Simulation summary

Q: What does rev-vdW-DF2 give for the transition state for phosphorus diffusion into Si-terminated tetragonal WSi₂(112) (1.2 P atoms/nm², between its most stable site on the surface and that up to 2.15 Å deep) (remark: the saddle leads to a state with a displaced host atom)?
A: The height of P above the clean surface's top atoms is -1.94 Å, the distance from P to the nearest Si is 2.23 Å, the distance from P to the nearest W is 2.30 Å and the Bader charge of P is -1.12 e.

Q: What does rev-vdW-DF2 give for atomic P on the ferromagnetic Ni(100) surface (1.8 P atoms/nm², most stable site)?
A: The height of P above the clean surface's top atoms is 1.29 Å, the distance from P to the nearest Ni is 2.18 Å, the Bader charge of P is -0.09 e and the change in the slab's magnetic moment is -1.6 μB.

Q: What does rev-vdW-DF2 give for Ir(100) with subsurface interstitial P (1.7 P atoms/nm², most stable site up to 2.15 Å deep) (remark: the real surface reconstructs, unlike this one; a host atom moved far off its site)?
A: The height of P above the clean surface's top atoms is 0.12 Å, the distance from P to the nearest Ir is 2.23 Å and the Bader charge of P is 0.37 e.